First-principles data

formula & system & method & remark & share of the conduction band minimum on layer 1 from the bottom [%] & share of the conduction band minimum on layer 2 from the bottom [%] & share of the conduction band minimum on layer 3 from the bottom [%] & share of the conduction band minimum on layer 4 from the bottom [%] \\
\hline
4-layer stack of H-MoTe2 in AbA BcB AbA BaB stacking & stacking written from the bottom layer up, anion sites capitalized & rev-vdW-DF2 with spin-orbit coupling & not checked against measurements & 10 & 22 & 44 & 24 \\
a 4-layer stack of MoSe2 in AbA BcB AbA BaB stacking & sites lettered from the bottom, anions in capitals & HSE06 on r²SCAN+rVV10 geometries & not checked against measurements & 10 & 26 & 42 & 22 \\
van der Waals stack of 4 WSe2 monolayers arranged as AbA/BcB/CbC/BaB & stacking written from the bottom layer up, anion sites capitalized & r²SCAN+rVV10 & not checked against measurements & 19 & 38 & 35 & 9 \\
4L MoS2 (AbA BaB AbA BaB) & stacking written from the bottom layer up, anion sites capitalized & HSE06 on r²SCAN+rVV10 geometries & not checked against measurements & 0.00 & 50 & 50 & 0.00 \\